- Ge₄SeS₃ (P1̄), point defect As_Ge, at the 2i position of the ordered alloy, a site surrounded by 2 S and 1 Se atoms at 2.47 Å on average: DD-RSH-CAM nearest-neighbour As–S distance, charge state +1 2.28 Å, arsenic displacement from the lattice site in the +1 charge state 0.21 Å, nearest-neighbour As–S distance, charge state -1 2.32 Å, arsenic displacement from the lattice site in the -1 charge state 0.82 Å
- B1 PbS, point defect As_Pb: DD-RSH-CAM nearest-neighbour As–S distance, charge state +1 2.29 Å, arsenic displacement from the lattice site in the +1 charge state 0.47 Å
- zinc-blende ZnS (F-43m), As on Zn's site: r²SCAN nearest-neighbour As–S distance, charge state +3 2.22 Å, arsenic displacement from the lattice site in the +3 charge state 0.01 Å, nearest-neighbour As–S distance, charge state -1 2.45 Å, arsenic displacement from the lattice site in the -1 charge state 0.87 Å